Computed values

Formula; Space group; Functional; Result
Li4Be3P3O12Cl sodalite; -; r²SCAN; calculated VBM–CBM gap 7.08 eV
Be4Si2O9H2; Cmc21; r²SCAN; mass-specific isochoric heat capacity at 298 K 0.936 J g⁻¹ K⁻¹